Calculated properties

PBEsol predicts that the (10-11) surface of Ag7In6 (space group R-3m) (9.6 Å film) has a density of states within about 0.2 eV of the Fermi level of 0.345 states/eV per atom. LDA predicts that a (110)-oriented surface of orthorhombic Ni3Sn2Sb (space group #63) (5.9 Å thick film) has a density of states within about 0.2 eV of the Fermi level of 0.620 states/eV per atom. SG4 predicts that Nb4NiInC2 (space group P-6m2) has a density of states within about 0.2 eV of the Fermi level of 0.519 states/eV per atom. WC gives tetragonal Ru2PtGa3 (space group #123) a density of states within about 0.2 eV of the Fermi level of 0.460 states/eV per atom. AM05 predicts that a (001)-oriented surface of orthorhombic Au5Cu6Zn (space group #71) (5.9 Å thick film) (remark: doubtful) has a density of states within about 0.2 eV of the Fermi level of 0.352 states/eV per atom. r2SCAN-L predicts that trigonal PdSeS (space group #156) has a density of states within about 0.2 eV of the Fermi level of 0.358 states/eV per atom and a mean Fermi velocity of 4.506 10⁵ m/s. r2SCAN-L predicts that hexagonal ScPdSi (space group #187) has a density of states within about 0.2 eV of the Fermi level of 0.407 states/eV per atom. rev-vdW-DF2 gives a (11-20)-oriented surface of trigonal Cu3Al (space group #156) (4.0 Å thick film) a density of states within about 0.2 eV of the Fermi level of 0.492 states/eV per atom.